First-principles data

A 2D sheet of ordered Sn₀.₅Ge₀.₅Bi₂Te₄ [P2/m] (2 layers) was studied in rVV10, where its IP equals 5.11 eV. Within TM, the (110) face of CoFe [Pm3̄m] (5.9 Å film) is found to have a net spin moment of 2.27 μB per atom. Within hybrid DFT (HSE06), a (100) thin film of Ru₄Ni₃ (about 8 Å thick ({221} on the underlying cubic axes), with Ir for the outermost Ru) is found to have an E_vac − E_F of 4.84 eV. Within DFT (r2SCAN), Ba6Au3Sb2As [Immm] is found to have a formation energy from the elements of -1.12 eV per atom.